DFT results

DD-PBE0 gives the F-for-O substitution in amorphous In-Zn oxide with 1 In to every 3 Zn (E_F = E_C, with ½F2 and ½O2 as reference states) (remark: a learned potential made the glass; not checked against measurements; the sites that gave a value needn't be typical; some sites trap no further electrons; some of its traps are shallow in r2SCAN, and may ionise in a larger cell) a SD of E_form over sites (charge state -1) of 0.80 eV.
HSE06 hybrid DFT predicts that interstitial oxygen in amorphous indium gallium zinc oxide (In:Ga:Zn = 3:1:2) (E_F − E_CBM = 0, Δμ = 0 with respect to ½O2) (remark: a learned potential made the glass; not checked against measurements, and a related check on crystals missed) has a SD of E_form over sites (charge state 0) of 0.25 eV and a SD of E_form over sites (charge state -2) of 0.26 eV.
HISS predicts that two H trapped at one O vacancy in amorphous InGaZnO4 (E_F = E_C, with ½O2 and ½H2 as reference states) (remark: a learned potential made the glass; not checked against measurements; some of its traps are shallow in r2SCAN, and may ionise in a larger cell) has a SD of E_form over sites (charge state 0) of 0.51 eV.
HSE06 hybrid DFT predicts that interstitial hydrogen in amorphous indium gallium zinc oxide (In:Ga:Zn = 5:1:3) (E_F − E_CBM = 0, Δμ = 0 with respect to ½H2) (remark: a learned potential made the glass; not checked against measurements; some of its traps are shallow in r2SCAN, and may ionise in a larger cell) has a SD of E_form over sites (charge state -1) of 0.31 eV.
HISS predicts that interstitial fluorine in amorphous indium gallium zinc oxide (In:Ga:Zn = 10:1:1) (E_F − E_CBM = 0, Δμ = 0 with respect to ½F2) (remark: a learned potential made the glass; not checked against measurements) has a SD of E_form over sites (charge state -1) of 0.36 eV.
HSE06 (relaxed in HSE06) predicts that N on O's site in amorphous In-Zn oxide (In:Zn = 1:5) (Fermi level at the conduction band minimum, against ½N2 and ½O2) (remark: a learned potential made the glass; not checked against measurements, and a related check on crystals missed) has a SD of E_form over sites (charge state +1) of 0.39 eV, a SD of E_form over sites (charge state 0) of 0.13 eV and a SD of E_form over sites (charge state -1) of 0.22 eV.
HSE06 (relaxed in HSE06) gives an H at an O vacancy site in amorphous In Zn oxide with In and Zn in the atomic ratio 1:2 (E_F = E_C, with ½O2 and ½H2 as reference states) (remark: a learned potential made the glass; not checked against measurements; some of its traps are shallow in r2SCAN, and may ionise in a larger cell) a SD of E_form over sites (charge state -1) of 0.49 eV.
r2SCAN meta-GGA gives the F-for-O substitution in amorphous In-Ga oxide with 1 In to every 2 Ga (E_F = E_C, with ½F2 and ½O2 as reference states) (remark: a learned potential made the glass; not checked against measurements; some sites trap no further electrons; some of its traps are shallow in r2SCAN, and may ionise in a larger cell) a SD of E_form over sites (charge state -1) of 0.62 eV.